{"compound": "Sn6ON7", "space_group": "No. 160", "system": "(0001) surface", "method": "r2SCAN", "surface energy [J/m2]": 1.0}
{"compound": "NbNS", "space_group": "No. 166", "system": "(0001) surface", "method": "r2SCAN", "surface energy [J/m2]": 0.0}
{"compound": "ZnB2Se4", "space_group": "No. 82", "system": "(100) surface", "method": "r2SCAN", "surface energy [J/m2]": 0.5}
{"compound": "ReSeS", "space_group": "P-1", "system": "(01-1) surface", "method": "r²SCAN+rVV10", "surface energy [J/m2]": 0.7}
{"compound": "Be5CO5", "space_group": "No. 8", "system": "(100) surface", "method": "r2SCAN", "surface energy [J/m2]": 0.4}
{"compound": "Mg3Hf2TiPt6", "space_group": "No. 139", "system": "(116) surface", "method": "r2SCAN", "surface energy [J/m2]": 1.4}
{"compound": "AgGaSnSiP4", "space_group": "No. 82", "system": "(211) surface", "method": "r2SCAN", "remark": "may be polar", "surface energy [J/m2]": 0.9}
{"compound": "Ba3(AsO4)2", "space_group": "R-3m", "system": "(0001) surface", "method": "r2SCAN", "surface energy [J/m2]": 0.5}
{"compound": "TaWPS", "space_group": "No. 25", "system": "(001) surface", "method": "r2SCAN", "surface energy [J/m2]": 0.9}
{"compound": "KPt2Se3", "space_group": "R-3m", "system": "(0001) surface", "method": "r²SCAN+rVV10", "surface energy [J/m2]": 0.2}
{"compound": "LiRu2Si", "space_group": "No. 225", "system": "(111) surface", "method": "r2SCAN", "surface energy [J/m2]": 2.1}
{"compound": "Ga5P3Se3", "space_group": "No. 26", "system": "(010) surface", "method": "r²SCAN+rVV10", "surface energy [J/m2]": 0.6}
{"compound": "Li2AgAu", "space_group": "No. 225", "system": "(111) surface", "method": "PBEsol", "surface energy [J/m2]": 0.9}
{"compound": "Bi4CuSnIr7Se11", "space_group": "No. 146", "system": "(0001) surface", "method": "r²SCAN+rVV10", "remark": "may be polar", "surface energy [J/m2]": 1.4}
{"compound": "ThNi2Si2", "space_group": "I4/mmm", "system": "(102) surface, no spin", "method": "r2SCAN", "surface energy [J/m2]": 1.7}
{"compound": "NaInGeSe4", "space_group": "No. 82", "system": "(101) surface", "method": "r²SCAN+rVV10", "surface energy [J/m2]": 0.5}